Calculated properties

According to RPBE on r2SCAN geometries, Cu migration by the vacancy mechanism in TiAl3 (I4/mmm) (on Al's site, paired with a vacancy of Al) (remark: not checked against measurements; the host rearranges differently round the pair and the lone vacancy) has an E_b(solute–vacancy), with E_b > 0 for attraction of 0.19 eV. According to PW6B95-D3(BJ)//ωB97X-D3(BJ), the gas-phase reaction MoCl5 + cyclo[NHSiH2NHSiH2] → Mo(NHSiH2NHSiH2Cl)Cl4 (second reactant: a molecular model of a silazane ring of two Si; surface modeled: silicon nitride) (remark: not checked against measurements; a structure keeps a stray imaginary mode) has a ΔH of reaction at 298 K of -155.0 kJ/mol. According to ωB97M-V/SMD//B3LYP-D4, Si-Ge bond breaking by H2O in the water-solvated SiH2(OH)-GeH3 cluster model of SiGe (3 additional explicit water molecules, pure water, associative mechanism) (remark: this method missed its lab check; in ωB97M-V/SMD it lies below a neighboring minimum, so is no barrier from that side) has a Gibbs free energy of the first transition state (Si-O bond formation and 2 H transfers) relative to the separated reactants at 25 °C of 83.0 kJ/mol and a ΔG‡(TS2) with respect to the separated reactants for Si–Ge bond scission at 25 °C of 83.7 kJ/mol. According to r2SCAN+rVV10, zinc blende GaN with As on 8.33% of the anion sites (variable-cell relaxation to zero stress, Ga48N44As4 supercell) (remark: not checked against measurements) has an energy relative to the wurtzite phase of 7.4 meV per formula unit. At the RPBE//rev-vdW-DF2 level, cleavage of iodine from surface-bound SiI4, with SiI3 and I both staying adsorbed, on CoSi2(111) terminated by silicon (remark: not checked against measurements) shows an energy of reaction with all species adsorbed separately of -1.09 eV. At the PBEsol level, random substitution of silicon by nickel in Ni2Si (dinickel silicide) (Pnma, no. 62) (36% of Si sites, equivalent to 12.0 per 100 total lattice sites) (remark: a cell changed shape, which a film might not allow) shows a N(E_F) of 0.84 states/(eV atom). At the r2SCAN+rVV10 level, polar orthorhombic (Pca21) ZrO2 with 6.25% Ce on the cation sites, the dopants filling adjacent cation planes in turn, normal to the b axis (variable-cell relaxation to zero stress, Zr30Ce2O64 supercell) shows an average Born effective charge of Ce of 5.54 e, an average Born effective charge of Zr of 5.41 e and an average Born effective charge of O of -2.71 e. According to ωB97M(2)//PBE0-D3(BJ), the gas-phase reaction CrI2 → CrI + I has a bond dissociation energy at 298 K (as an enthalpy) of 246.8 kJ/mol. According to transition-state theory on optB88-vdW//r2SCAN+rVV10, bis(ethylcyclopentadienyl)ruthenium adsorbed on Cu2O(100) surface bearing 5.6 bridging OH groups per nm², representing the native oxide of copper (1.43 nm² periodic slab, gas held at 10 Pa) (remark: not checked against measurements) has a log10(equilibrium coverage) of the molecularly adsorbed species at 250 °C, as a fraction of sites and with reactions neglected of -3.3. According to RPBE//rev-vdW-DF2, the reaction Co(acac)* → Co* + acac* on Co(0001) (acac: acetylacetonate) (remark: this method puts whole depositions too far uphill) has an energy of reaction with all species adsorbed separately of 0.09 eV. At the RPA@PBEsol//r2SCAN+rVV10 level, NH2 adsorbed on W(110), with half a layer of O in threefold hollows (2×1) (coverage 0.88 per nm², intact) (remark: not checked against measurements) shows an electronic adsorption energy ΔE_ads, exothermic negative of -3.50 eV. According to ωB97M-V/SMD//B3LYP-D4 with 12 explicit outer waters, complex formation in water (C3H5O3⁻ + [Ga(H2O)6]³⁺ ⇌ [Ga(C3H5O3)(H2O)4]²⁺ + 2 H2O) (ligand, in any protonation state: L-lactate) (remark: this method missed its lab check; the method's mean absolute error on like measurements is 1.8 log units) has a log10 of the stability constant at 25 °C of 6.7 and a standard Gibbs free energy of reaction at 25 °C of -38.4 kJ/mol. According to scalar-relativistic r2SCAN, an isolated neutral P–Te atom pair (lowest-energy electronic state found) has an E_HOMO at R = 2 Å of -4.36 eV and an E_HOMO at R = 2.2 Å of -4.78 eV. At the r2SCAN+rVV10//rev-vdW-DF2 level, the surface reaction cyclo[CH2CH2CHCHCH](ads) → CpH(ads) + H(ads) on Mo(111) (remark: not checked against measurements) shows an energy of reaction with all species adsorbed separately of -0.35 eV. At the r2SCAN+rVV10 level, one Cl2 molecule in SiO2 (amorphous) (remark: not checked against measurements; a learned potential made the glass) shows a binding energy at the deepest site in the host (free gas as zero, negative if bound, median across 5 cells) of -0.58 eV and a zero-point-corrected solution energy at the lowest-energy site (gas-phase reference, negative when bound, median over 5 cells) of -0.57 eV. According to r2SCAN+rVV10, a freestanding (011)-oriented ZrO2 thin film 8 cation layers thick, cut from the ferroelectric orthorhombic Pca2_1 phase (c-axis polarization, 3 HF added to each side of the slab, in-plane cell area 38 Å²) (remark: not checked against measurements; sensitive to the arrangement of H) has an E_vac(P+ face) − E_vac(P− face) of -1.36 eV.